Simulation summary

Within ωB97M-V/SMD//B3LYP-D4, the aqueous cleavage of the Si-N bond of Si(NHSiH3)(NH2)2-NHSiH3 (a cluster model of silicon nitride) by HF with HCl (3 further explicit waters, etchant at 1 mol/L, its parts already together, associative path) (remark: this method missed its lab check) is found to have a third-intermediate (adduct) electronic energy relative to the reactants at infinite separation of -224.4 kJ mol⁻¹, an electronic energy change from the isolated reactants to the fourth TS (cleavage of the silicon–nitrogen bond) of -190.3 kJ mol⁻¹ and a ΔE_el(separated reactants → product complex) of -218.5 kJ mol⁻¹.
aqueous-phase Ge-O bond scission by H₃PO₄ in the SiGe oxide model cluster Ge(OH)F₂-OSiH₃ (3 further explicit waters, etchant at 1 mol/L, associative path) was studied in ωB97M-V/SMD//B3LYP-D4 (remark: this method missed its lab check), where its third-intermediate (adduct) electronic energy relative to the reactants at infinite separation equals -84.3 kJ mol⁻¹, its ΔE_elec of hydrogen-transfer TS4 relative to infinitely separated reactants equals -68.7 kJ mol⁻¹, its E(adduct INT4) − E(separated reactants) equals -72.3 kJ mol⁻¹, its ΔE_elec of TS5 (Ge-O bond rupture) relative to infinitely separated reactants equals -55.2 kJ mol⁻¹ and its ΔE_el(separated reactants → product complex) equals -70.9 kJ mol⁻¹.